Computed values

Crystal, System, Theory, Remark, Result
clean TiN(100), "reaction ZrCp(NMe2)3 → C11H22N3Zr* + H* (by C-H scission, with the H going to the surface's N; ZrCp(NMe2)3 = (cyclopentadienyl)tris(dimethylamido)zirconium), 1.16 nm² cell", rev-vdW-DF2//r2SCAN+rVV10, not checked against measurements, adsorbed-product state energy with respect to the isolated reactants (with annealing of the surface) -0.88 eV
W(110) (clean surface), "reaction Hf(MeCp)2Me2 → C14H19Hf* + H* (by C-H scission; Hf(MeCp)2Me2 = dimethylbis(methylcyclopentadienyl)hafnium) at a full inhibitor layer of (dimethylamino)trimethylsilane (bound by SiMe3(NMe2) → SiC5H14N* + ½ H2; 2.0 per nm²), less one molecule per cell,, 1.48 nm² cell, gas at 10 Pa", transition-state theory on optB88-vdW//r2SCAN+rVV10, not checked against measurements; other bonds change too; with estimated vibrations, log10 of the backward rate constant (s⁻¹) at 250 °C 6.7; decadic logarithm of the reaction probability per incident molecule at 250 °C 0.0
amorphous SiO2 with 4.1 OH per 100 Å² of surface, "reaction O-H* + Ni(dmap)2 → O-Ni(dmap)* + Hdmap (Ni(dmap)2 = bis(1-dimethylamino-2-propoxo)nickel), 1.45 nm² cell, gas at 10 Pa", transition-state theory on ωB97M-V//r2SCAN+rVV10, r2SCAN+rVV10 missed its lab check on sticking probabilities; a spin crossing wasn't calculated; a structure isn't fully relaxed; an unconfirmed saddle; its electronic state is in doubt; one patch of a glass that a learned potential made; the path was followed in a higher electronic state; the slab has a lower form; with estimated vibrations, Arrhenius Ea of the reaction from the adsorbed state at 250 °C 0.37 eV; decadic logarithm of the rate coefficient in s⁻¹ for reaction out of the adsorbed state at 250 °C 6.2; log10 of the backward rate constant (s⁻¹) at 250 °C 4.8; decadic logarithm of the reaction probability per incident molecule at 250 °C 0.0
amorphous HfO2 with 6.7 OH per 100 Å² of surface, "reaction acetone → acetone* (bound by its C and its O), 1.19 nm² cell, gas at 10 Pa", transition-state theory on optB88-vdW//r2SCAN+rVV10, "r2SCAN+rVV10 missed its lab check on sticking probabilities; one patch of a glass that a learned potential made; the product can fall back, so it assumes a further step that takes 1 s; with estimated vibrations", "log10(net TOF / s⁻¹) at 150 °C, without competing reactions -10.2; log10(net TOF / s⁻¹) at 250 °C, without competing reactions -11.2; log10(net TOF / s⁻¹) at 350 °C, without competing reactions -11.8; log10(net TOF / s⁻¹) at 450 °C, without competing reactions -12.3"
Cu(111) (clean surface), "tricarbonyl(1,3-cyclohexadiene)ruthenium adsorbed on a full inhibitor layer of aniline (bound by aniline → C6H6N* + ½ H2; 5.4 per nm²), less one molecule per cell,, 1.48 nm² cell", r2SCAN+rVV10, -, shortest distance from the molecule's C to an inhibitor's H 2.67 angstrom; precursor Ru height relative to the top of the undisturbed layer (highest heavy atom) 3.9 angstrom; net Bader charge of the adsorbed molecule -0.01 e
Ru(0001) (clean surface), "reaction [C6H5N]H* + NiCp2 → [C6H5N]Ni(C5H5)* + CpH (NiCp2 = bis(cyclopentadienyl)nickel) at a full inhibitor layer of aniline (bound by aniline → C6H6N* + ½ H2; 1.9 per nm²), less one molecule per cell,, 1.57 nm² cell, gas at 10 Pa", transition-state theory on optB88-vdW//r2SCAN+rVV10, not checked against measurements; a higher saddle may lie on the way; a spectator ligand has slipped on or left its metal; its electronic state is in doubt; with estimated vibrations, decadic logarithm of the rate coefficient in s⁻¹ for reaction out of the adsorbed state at 250 °C -7.8